amorphous In-Ga oxide (In:Ga = 1:5), O atom (bonded to 3 Ga; 2.15 Å from the defect) at an O vacancy (charge +2; the missing O was bonded to 1 In and 2 Ga; nearest metals Ga at 2.4 Å, Ga at 2.6 Å, In at 2.6 Å, In at 3.0 Å and Ga at 3.1 Å) by HSE06 on r2SCAN geometries (remark: such values missed their lab check; a learned potential made the glass; includes a lasting rearrangement of the glass) => ¹⁷O quadrupolar coupling constant C_Q 5.88 MHz
amorphous Ga₂O₃, O atom (bonded to 3 Ga; 3.93 Å from the defect) at interstitial H (charge -1; as a hydroxyl; nearest metals Ga at 2.4 Å, Ga at 2.5 Å, Ga at 2.8 Å, Ga at 3.0 Å and Ga at 3.0 Å) by HSE06 on r2SCAN geometries (remark: such values missed their lab check; a learned potential made the glass; metals trap two of the electrons; includes a lasting rearrangement of the glass) => ¹⁷O quadrupolar coupling constant C_Q 4.93 MHz
In-Ga-O in the amorphous phase (In:Ga at. ratio 3:1), O atom (bonded to 1 In and 2 Ga; 2.64 Å from the defect) at interstitial H (charge -1; as H on metal; nearest metals In at 1.8 Å, Ga at 2.1 Å, In at 2.7 Å, In at 2.9 Å and In at 3.3 Å) by HSE06 on r2SCAN geometries (remark: such values missed their lab check; a learned potential made the glass; usually not the lowest form at this charge) => ¹⁷O quadrupolar coupling constant C_Q 6.15 MHz
In-Ga-O in the amorphous phase (In:Ga at. ratio 1:2), O atom (bonded to 3 Ga at 1.85 to 2.02 Å), defect-free, quenched sample 5 by LAK on r2SCAN geometries (remark: such values missed their lab check; a learned potential made the glass) => ¹⁷O quadrupolar coupling constant C_Q 4.83 MHz
In-Zn-O in the amorphous phase (In:Zn at. ratio 1:5), O atom (bonded to 2 In and 3 Zn at 2.04 to 2.52 Å), defect-free, quenched sample 5 by r2SCAN with semicore states (remark: such values missed their lab check; a learned potential made the glass) => ¹⁷O quadrupolar coupling constant C_Q -0.97 MHz
amorphous 1:3:2 indium-gallium-zinc oxide, O atom (neighbours Ga at 1.82 Å (which has 3 O), Ga at 1.91 Å (4 O), Zn at 1.96 Å (4 O); 2.69 Å from the defect) at an O vacancy with one H 2.2 Å away (charge -1; as H on metal; the missing O was bonded to 3 Ga; the metals nearest to the vacant site are Ga at 1.6 Å, Ga at 1.6 Å, Ga at 2.5 Å, Ga at 3.2 Å and Ga at 3.3 Å) by r²SCAN (remark: such values missed their lab check; a learned potential made the glass; metals trap two of the electrons, and in HSE06 such forms are almost never as stable as charge +1) => ¹⁷O quadrupolar coupling constant C_Q 3.89 MHz, asymmetry parameter η of the electric field gradient tensor 0.44
amorphous 3:2:1 indium-gallium-zinc oxide, O atom (bonded to 2 In and 2 Ga; 3.33 Å from the defect) at an O vacancy (charge +2; the missing O was bonded to 1 In, 2 Ga and 1 Zn; nearest metals In at 2.3 Å, Zn at 2.4 Å, Ga at 2.6 Å, Ga at 2.7 Å and Ga at 3.1 Å) by LAK on r2SCAN geometries (remark: such values missed their lab check; a learned potential made the glass; the sign means little, as η is near 1) => ¹⁷O quadrupolar coupling constant C_Q 3.50 MHz
amorphous In-Ga-Zn oxide (In:Ga:Zn = 1:4:1), O atom (bonded to 1 In, 1 Ga and 2 Zn; 3.43 Å from the defect) at an O vacancy holding one H (charge +1; as H on metal; the missing O was bonded to 2 Ga; nearest metals Ga at 1.8 Å, Ga at 2.4 Å, Zn at 2.7 Å, Ga at 2.9 Å and Zn at 3.0 Å) by HSE06 on r2SCAN geometries (remark: such values missed their lab check; a learned potential made the glass) => ¹⁷O quadrupolar coupling constant C_Q -2.06 MHz
amorphous In-Ga-Zn oxide (In:Ga:Zn = 1:3:6), O atom (bonded to 1 In, 1 Ga and 2 Zn; 2.86 Å from the defect) at an O vacancy (charge +2; the missing O was bonded to 1 Ga and 2 Zn; nearest metals Zn at 1.8 Å, Ga at 2.4 Å, Zn at 2.5 Å, Zn at 2.7 Å and Ga at 2.8 Å) by LAK on r2SCAN geometries (remark: such values missed their lab check; a learned potential made the glass; includes a lasting rearrangement of the glass) => ¹⁷O quadrupolar coupling constant C_Q 4.27 MHz
Ga-Zn-O in the amorphous phase (Ga:Zn at. ratio 1:5), O atom (bonded to 1 Ga and 2 Zn; 2.17 Å from the defect) at interstitial H (charge -1; as a hydroxyl; nearest metals Ga at 2.3 Å, Zn at 2.6 Å, Zn at 2.7 Å, Ga at 2.7 Å and Ga at 3.4 Å) by HSE06 on r2SCAN geometries (remark: such values missed their lab check; a learned potential made the glass; metals trap two of the electrons, and in HSE06 such forms are almost never as stable as charge +1) => ¹⁷O quadrupolar coupling constant C_Q 4.83 MHz
amorphous In-Zn oxide (In:Zn = 2:1), O atom (bonded to 2 In and 2 Zn; 3.15 Å from the defect) at interstitial H (charge -1; as H on metal; nearest metals In at 1.8 Å, In at 1.9 Å, Zn at 2.6 Å, In at 3.2 Å and Zn at 3.5 Å) by LAK on r2SCAN geometries (remark: such values missed their lab check; a learned potential made the glass; usually not the lowest form at this charge; the sign means little, as η is near 1) => ¹⁷O quadrupolar coupling constant C_Q -1.37 MHz
Ga-Zn-O in the amorphous phase (Ga:Zn at. ratio 1:1), O atom (bonded to 2 Ga and 1 Zn; 3.04 Å from the defect) at interstitial H (charge +1; as a hydroxyl; nearest metals Ga at 2.3 Å, Zn at 2.4 Å, Zn at 2.5 Å, Ga at 2.7 Å and Ga at 2.8 Å) by LAK on r2SCAN geometries (remark: such values missed their lab check; a learned potential made the glass) => ¹⁷O quadrupolar coupling constant C_Q 4.07 MHz
Ga-Zn-O in the amorphous phase (Ga:Zn at. ratio 5:1), O atom (bonded to 3 Ga; 2.49 Å from the defect) at interstitial H (charge -1; as a hydroxyl; nearest metals Zn at 2.5 Å, Ga at 2.5 Å, Ga at 2.5 Å, Ga at 2.6 Å and Ga at 2.8 Å) by LAK on r2SCAN geometries (remark: such values missed their lab check; a learned potential made the glass; metals trap two of the electrons; includes a lasting rearrangement of the glass) => ¹⁷O quadrupolar coupling constant C_Q 3.60 MHz
amorphous 2:3:1 indium-gallium-zinc oxide, O atom (bonded to 1 In and 2 Ga; 2.42 Å from the defect) at interstitial H (charge +1; as a hydroxyl; nearest metals Ga at 2.4 Å, Ga at 2.5 Å, Ga at 2.6 Å, In at 2.8 Å and Zn at 2.8 Å) by LAK on r2SCAN geometries (remark: such values missed their lab check; a learned potential made the glass) => ¹⁷O quadrupolar coupling constant C_Q 4.56 MHz
In-Zn-O in the amorphous phase (In:Zn at. ratio 1:1), O atom (bonded to 4 In; 3.68 Å from the defect) at an O vacancy holding one H (charge +1; as H on metal; the missing O was bonded to 2 In and 2 Zn; nearest metals Zn at 1.9 Å, In at 2.1 Å, Zn at 2.6 Å, In at 3.0 Å and In at 3.6 Å) by LAK on r2SCAN geometries (remark: such values missed their lab check; a learned potential made the glass) => ¹⁷O quadrupolar coupling constant C_Q -2.32 MHz
Ga-Zn-O in the amorphous phase (Ga:Zn at. ratio 2:1), O atom (bonded to 3 Ga; 2.76 Å from the defect) at an O vacancy holding one H (charge -1; as H on metal; the missing O was bonded to 3 Ga; nearest metals Ga at 1.5 Å, Ga at 1.7 Å, Ga at 2.1 Å, Zn at 3.6 Å and Ga at 3.6 Å) by LAK on r2SCAN geometries (remark: such values missed their lab check; a learned potential made the glass; metals trap two of the electrons) => ¹⁷O quadrupolar coupling constant C_Q 5.40 MHz
amorphous 2:1:2 indium-gallium-zinc oxide, O atom (bonded to 2 In and 1 Ga; 3.77 Å from the defect) at interstitial H (charge +1; as a hydroxyl; nearest metals In at 2.5 Å, In at 2.5 Å, In at 2.7 Å, Zn at 3.0 Å and In at 3.3 Å) by HSE06 on r2SCAN geometries (remark: such values missed their lab check; a learned potential made the glass) => ¹⁷O quadrupolar coupling constant C_Q 4.88 MHz
amorphous In-Ga oxide (In:Ga = 1:1), O atom (bonded to 1 In and 2 Ga at 1.90 to 2.13 Å), defect-free, quenched sample 8 by r2SCAN with semicore states (remark: such values missed their lab check; a learned potential made the glass) => ¹⁷O quadrupolar coupling constant C_Q 4.28 MHz
amorphous 2:1:3 indium-gallium-zinc oxide, O atom (bonded to 2 In, 1 Ga and 1 Zn; 3.16 Å from the defect) at an O vacancy (charge +2; the missing O was bonded to 3 In and 1 Zn; nearest metals In at 2.1 Å, In at 2.4 Å, In at 2.7 Å, Zn at 2.8 Å and Zn at 3.4 Å) by HSE06 on r2SCAN geometries (remark: such values missed their lab check; a learned potential made the glass; includes a lasting rearrangement of the glass) => ¹⁷O quadrupolar coupling constant C_Q 1.81 MHz
amorphous 1:2:1 indium-gallium-zinc oxide, O atom (bonded to 1 In and 2 Ga; 3.74 Å from the defect) at interstitial H (charge -1; as H on metal; nearest metals In at 1.7 Å, Ga at 1.8 Å, Ga at 2.5 Å, Zn at 3.1 Å and Ga at 3.4 Å) by HSE06 on r2SCAN geometries (remark: such values missed their lab check; a learned potential made the glass; usually not the lowest form at this charge; includes a lasting rearrangement of the glass) => ¹⁷O quadrupolar coupling constant C_Q 4.03 MHz
amorphous 3:1:1 indium-gallium-zinc oxide, O atom (bonded to 2 Ga and 1 Zn; 3.56 Å from the defect) at interstitial H (charge -1; as H on metal; nearest metals In at 1.8 Å, In at 1.9 Å, In at 3.1 Å, In at 3.3 Å and Ga at 3.4 Å) by LAK on r2SCAN geometries (remark: such values missed their lab check; a learned potential made the glass; usually not the lowest form at this charge) => ¹⁷O quadrupolar coupling constant C_Q 5.77 MHz
amorphous In₂O₃, O atom (bonded to 4 In; 2.49 Å from the defect) at interstitial H (charge -1; as a hydroxyl; nearest metals In at 2.5 Å, In at 2.6 Å, In at 2.7 Å, In at 2.9 Å and In at 3.0 Å) by LAK on r2SCAN geometries (remark: such values missed their lab check; a learned potential made the glass; it may ionize in a larger cell; metals trap two of the electrons, and in HSE06 such forms are almost never as stable as charge +1) => ¹⁷O quadrupolar coupling constant C_Q 2.24 MHz
In-Zn-O in the amorphous phase (In:Zn at. ratio 5:1), O atom (bonded to 4 In at 2.08 to 2.24 Å), defect-free, quenched sample 3 by LAK on r2SCAN geometries (remark: such values missed their lab check; a learned potential made the glass) => ¹⁷O quadrupolar coupling constant C_Q 1.00 MHz
a-InGaZnO₄ obtained at a quenching rate of 3 K ps⁻¹, O atom (bonded to 2 In, 1 Ga and 1 Zn; to 1 In, 1 Ga and 1 Zn without the defect; 3.32 Å from the defect) at an O vacancy with one H 3.6 Å away (charge -1; as H on metal; the missing O was bonded to 2 In and 1 Zn; the metals nearest to the vacant site are Zn at 1.4 Å, Ga at 1.5 Å, In at 2.4 Å, Zn at 2.9 Å and Zn at 3.5 Å) by LAK on r2SCAN geometries (remark: such values missed their lab check; a learned potential made the glass; metals trap two of the electrons, and in HSE06 such forms are almost never as stable as charge +1; the sign means little, as η is near 1) => ¹⁷O quadrupolar coupling constant C_Q 2.10 MHz